Calculated properties

[r²SCAN+rVV10] densified glassy SiO2, reaction Si-O + HCl → Si-Cl + H-O of one molecule with one Si-O bond, product of attack on a representative 1.63 Å Si–O bond, attacked Si initially coordinated by 4 O, leaving O by 2 Si at 124° to that bond (remark: the glass is a bond-switching model; the attacked bond doesn't fully break): Si–O distance (attacked atom to leaving atom) = 2.00 angstrom, Si–Cl_mol distance at the attacked Si = 2.10 angstrom, distance of the transferred hydrogen atom from the molecule's chlorine atom = 2.46 angstrom, d(O_leaving–H_transferred) = 0.98 angstrom
[r²SCAN-D4/SMD//B3LYP-D4 with no outer waters] aqueous conversion of [Fe(C2H4NO2)2(H2O)2] (octahedral, quintet, ligand bound by 2 amine N and 2 carboxyl O) to [Fe(C2H4NO2)2(H2O)] (trigonal bipyramidal, quintet, ligand bound by 2 amine N and 2 carboxyl O), balanced by liquid water; ligand, in any protonation state: glycinate (remark: not checked against measurements): standard free energy change ΔG° at 25 °C = 2.3 kJ mol⁻¹
[DD-PBE0 on HSE06 geometries] β-Ga2O3 in C2/m, Ir on Ga's site, charge +1, spin 1/2, on the Ga site with 6 O at a mean 2.00 Å, about Cs symmetry, nucleus: Ga with 6 O at 1.91 to 2.14 Å, 3.13 Å from the atom with the most spin, mean of 2 alike: nuclear quadrupole coupling constant (NQCC) of gallium-69 = 11.2 MHz, atomic spin population (Voronoi partitioning) = 0.002 electrons
[optB86b-vdW] vertical stack of monolayer PtSe2 (top) and polar monolayer CuBiP2S6 (bottom), commensurate √3×√3/1×1 stack, 30° relative rotation, matching strain applied to the polar layer, its dipole moment directed away from PtSe2, which faces its copper-free side (remark: not checked against measurements): VBM relative to the vacuum level above = -5.814 eV, CBM vs. vacuum (top surface) = -4.548 eV
[ωB97M-V/SMD//B3LYP-D4] wet-etch step in which aqueous OH⁻ breaks the Zn-Se bond of the ZnSe cluster model Zn(OH)(H2O)2-SeH, 3 more waters included explicitly, 1 mol dm⁻³ etchant, proceeds by hydrolysis (remark: this method missed its lab check; the change with temperature is unreliable; the metal has fewer neighbors than in many solids, so may react far more easily than its film; the metal may hold too few waters; ωB97M-V's barriers on metals are below measured ones): Gibbs free energy barrier at 80 °C (largest rise from the reactants or any preceding minimum) = 40.7 kJ mol⁻¹, log10(k_Eyring/s⁻¹) per bond at 80 °C with 1 mol/L etchant = 6.9
[r²SCAN on HSE06 geometries] corundum (aluminium oxide), Sc on the Al site, charge -1, spin 1/2, about C1 symmetry, nucleus: O with 4 Al at 1.85 to 1.98 Å, 3.31 Å from the atom with the most spin (remark: in a test radical the isotropic part was over 25% off the all-electron value): ¹⁷O isotropic hyperfine coupling constant = -27.0 MHz, ¹⁷O anisotropic HFCC A_aniso (A∥ = A_iso + 2A_aniso) = -1.28 MHz
[r²SCAN+rVV10] hydroxylated rutile SnO2(110) with 4.7 terminal and 4.7 bridging OH groups per nm², reaction O-H* + GaCl3 → O-GaCl2* + HCl (first ligand exchange), periodic surface cell, 1.29 nm² (remark: not checked against measurements; sensitive to the slab's thickness): energy of reaction between isolated reactants and isolated products = -0.44 eV, energy change from the separated reactants to the separated products, at the energetically preferred site found = -0.85 eV, pre-desorption reaction energy, from separated reactants to adsorbed products = -0.86 eV, desorption energy of the gaseous product = 0.42 eV
[LAK on r²SCAN geometries] amorphous In-Zn oxide (In:Zn = 1:5), In atom (bonded to 6 O at 2.10 to 2.30 Å), defect-free, quenched sample 3 (remark: such values missed their lab check, which had only other elements; a learned potential made the glass): QCC C_Q for In-115 = 121 MHz
[r2SCAN] Al diffusion along the Σ9 (114)[1-10] symmetric tilt grain boundary in fcc Cu (remark: this method missed its lab check): energy of substitutional Al above the most favourable Al configuration there = 0.00 eV, excess energy of the Al_Cu–V_Cu defect complex over the most favorable Al state there = 0.86 eV, ΔE of the Al interstitial or interstitialcy vs. the most stable Al configuration there = 1.76 eV
[r²SCAN-D4//ωB97X-D3(BJ)] gas-phase dissociative electron attachment e⁻ + SeMe(OtBu) → SeMe⁻ + OtBu (remark: not checked against measurements): 0 K thermochemical threshold energy = 0.48 eV
[r2SCAN] monoclinic zirconium oxide, Ga–Ta defect pair (Ga_Zr–Ta_Zr), most stable geometry for each charge state (remark: its two charges lie on unlike sites or axes; not checked against measurements): (1-/0) CTL above the VBM = 4.08 eV, pressure coefficient of the (0/-1) transition level relative to the valence band maximum = 16 meV/GPa, shift per unit pressure of the (0/-1) trap depth measured from the conduction band edge, EC − ET = -15 meV/GPa
[r²SCAN+rVV10] a-Ta2O5 with 4.7 OH/nm², reaction O-H* + O-AlCl2* → (O)2AlCl* + HCl (later ligand exchange; following O-H* + AlCl3 → O-AlCl2* + HCl; the grafted Al is bonded to one O and two OH of the surface), periodic surface cell, 1.27 nm² (remark: one patch of a glass that a learned potential made): d(H–Cl) at the TS (bond formed) = 1.36 angstrom, TS bond length of the O–H bond that is cleaved = 1.56 angstrom, TS bond length of the Al–Cl bond that is cleaved = 2.78 angstrom, lower bound on the imaginary vibrational wavenumber of the transition state = 88 1/cm